DFT-r2SCAN gives the (10-1) surface of Ca5Al2Si3O14 [C2/c] (ending in Si over CaO) an outer atoms move out from slab middle (Si) of -0.90 Å.

DFT-r2SCAN predicts that the (110) face of cubic Al$_{7}$Ni$_{3}$ [No. 229] (terminated by half a layer of Al, with Ni beneath) has a surface energy of 1.59 J/m2.

DFT-HSE06 gives Sn on Si's site next to interstitial N in diamond cubic Si [Fd-3m] a net spin moment (charge +1) of 0 μB, a net spin moment (charge 0) of 1 μB and a net spin moment (charge -1) of 0 μB.

DFT-HSE06 gives the N$_{Al}$ defect in monoclinic Al$_{3}$GaN$_{4}$ [No. 8] (2a (0.5, 0, 0.5)) (remark: further charges may be stable) a transition level above valence band (+2/+1) of 1.16 eV, a transition level below conduction band (+2/+1) of 3.73 eV, a transition level above valence band (+1/0) of 2.16 eV, a transition level below conduction band (+1/0) of 2.73 eV, a transition level above valence band (0/-1) of 2.78 eV and a transition level below conduction band (0/-1) of 2.11 eV.